Calculated properties

crystal; space group; method; remark; energy relative to the AlB2 type structure [meV/atom]
YGe2; C2/m, #12; DFT (LDA); doubtful: it includes the strain energy of another functional's geometry; -35.09